crystal  system  functional  remark  average inclination of the tails to the substrate normal [degrees]
bare ZrN(100)  ordered monolayer of the carboxylic acid C11H5F17O2 (R-COOH → RCOO* + ½ H2, R = 1H,1H,2H,2H-perfluorodecyl), 2.73 molecules per nm², 2 per cell  rev-vdW-DF2  this kind of calculation missed its lab check; such tilts were far too large  44.5